Calculated properties

When the ligand transfer O* + GeF4 → O-GeF3* + F*, which hands F to a top Hf atom (originally bonded to 6 O) on bare m-HfO₂(1̄11) surface (1.31 nm² cell) is calculated with r2SCAN+rVV10 (remark: the saddle covers only a later part of the step), the Bader charge of the reacting Hf atom at the transition state is 2.77 e, the Bader charge of the reacting O atom at the transition state is -1.28 e, the Bader charge of the reacting Ge atom at the transition state is 2.65 e and the Bader charge of the reacting F atom at the transition state is -0.74 e.

When COOH on Me-amd-precovered Ir(111) (2.5 Me-amd/nm²) (1.61 nm² cell, Me-amd: N,N'-dimethylacetamidinate) is calculated with rev-vdW-DF2, the net Bader charge on the adsorbate is -0.37 e, the work function change on adsorption is 0.35 eV and the highest harmonic wavenumber of the adsorbate is 3254 cm-1.

We ran harmonic transition-state theory on optB88-vdW//rev-vdW-DF2 on the reaction SiH3CH3* → CH3* + SiH3* on Si-terminated IrSi(011) (axes b < a < c) precovered with 2.5 CH2CHCH2 per nm² (1.57 nm² cell) (remark: the same calculation in rev-vdW-DF2 missed its lab check on clean surfaces' barriers) and found that its log10 of the forward rate constant in s⁻¹ (200 °C) is -9.6, its log10 of the forward rate constant in s⁻¹ (300 °C) is -5.9, its log10 of the forward rate constant in s⁻¹ (400 °C) is -3.3 and its log10 of the reaction probability per collision from the gas (300 °C, if the layer doesn't block it) is -17.9.

When a Pd interstitial in rutile GeO₂ [P4₂/mnm] (in the lowest form on its migration path) is calculated with DFT (PBEsol) (remark: a rival form or path lies close; not checked against measurements), the relaxation volume (charge 0) is 20.4 Å³.

We ran DFT (PBEsol) on polar orthorhombic (Pca21) ZrO₂ with Zn on 6.25% of the cation sites and Mo on 6.25% of the cation sites (stress-free, one quasi-random Zr28Zn2Mo2O64 cell, single domain, axis 1 the long one and 3 along the polarization as counted from fluorite) (remark: not checked against measurements) and found that its piezoelectric constant d33 is -2.4 pm/V, its piezoelectric constant d31 is -6.5 pm/V, its piezoelectric constant d32 is -3.3 pm/V, its piezoelectric constant d15 is -4.6 pm/V, its piezoelectric constant d24 is 12.0 pm/V and its piezoelectric constant d33,f of a clamped film (along c) is -5.23 pm/V.

When Os on Si's site in Pd2Si [P-62m] (the lowest of the inequivalent sites, rich limits set by the pure elements or spontaneous vacancies, ignoring other compounds) is calculated with RPBE on r2SCAN geometries (remark: not checked against measurements), the solution energy (Pd-rich, Os from bulk Os) is 1.95 eV and the solution energy (Si-rich, Os from bulk Os) is 3.93 eV.

When a Se-for-O substitution in monoclinic ZrO₂ (charge -1, spin 1/2, on the O site with 3 Zr at a mean 2.09 Å, about C1 symmetry, nucleus: Zr with 7 O at 2.06 to 2.29 Å, 3.13 Å from the atom with the most spin) is calculated with PBEsol on HSE06 geometries (remark: hardly checked against measurements for such a metal; the orbital term is left out, and may be large; the isotropic part lacks core polarization), the axial ⁹¹Zr hyperfine coupling b (A∥ = a + 2b) is -6.30 MHz.

When an O atom (in C11H10Co2O5; bonded to C; O-C 1.14 Å) of the adsorbed product of the step CCTBA → CO* + C11H10Co2O5* (CCTBA dissociates at its Co-C bond) on pristine Cu(111) (coverage 1.14 per nm²) is calculated with r2SCAN ΔSCF on r2SCAN+rVV10 geometries (remark: its lab check passed, but had no case like this; the product may have lower forms; a charge-transfer final state, so the main line may lie higher), the core-level O 1s binding energy (from the Fermi level, calibrated to one measured line) is 533.10 eV.